First-principles data

BaFeF6 (C2/m, no. 12); r2SCAN+U (remark: the magnetic order is undecided); net magnetization 0.50 μ_B/atom
CuGa3P2Se2 (P-4m2, no. 115); DFT (r2SCAN); net magnetization 0.00 μ_B/atom
GdFe(NH2)6 (P-1, no. 2); r2SCAN+rVV10 (remark: the magnetic order is undecided); net magnetization 0.05 μ_B/atom
Li3Al2H8(BH4) (Pnma, no. 62); DFT (r2SCAN); net magnetization 0.00 μ_B/atom